Computed values

monoclinic Fe5Ni2 (C2/m, #12), (100)-oriented surface, 4.1 Å film; PBEsol; net spin moment: 2.13 Bohr magnetons per atom
orthorhombic CoNiAl2 (Pmma, #51), neutral Al_Ni, 32-atom cell; PBEsol (remark: doubtful: the result may have an error that comes from the set-up or the analysis); average outward displacement of the defect's nearest neighbors: 0.029 Å
Pb3Sn2S4Se (R3m), (11-20) surface, 4.2 Å film; PBE; surface energy per unit area: 0.13 J/m2
tetragonal Ba3Si4 (P4_2/mnm, #136), Cs_Ba (site 2 of 3), 1 in 12; PBEsol (remark: doubtful); total spin moment m_s of the cell: 0.448 Bohr magnetons; maximum spin magnetic moment on a single atom: 0.022 Bohr magnetons